Pb2SiSe4 [P21/c] by r2SCAN => bulk modulus 15 GPa
Rb2LiGaF6 [R-3m] by r2SCAN+rVV10 => bulk modulus 51 GPa